Computed values

AgInSTe (Cc) by HSE06 => length of lattice vector a 8.791 angstrom, cell parameter along the b axis 8.810 angstrom, lattice constant c 7.359 angstrom, crystal density 5.447 g/cm3, avg. NN distance rNN 2.588 angstrom, angle between the a and c axes of the conventional cell 125.1 °
MoPd2 (Cmcm, no. 63) by r2SCAN => length of lattice vector a 8.261 angstrom, cell parameter along the b axis 4.831 angstrom, lattice constant c 4.461 angstrom, crystal density 11.52 g/cm3, avg. NN distance rNN 2.736 angstrom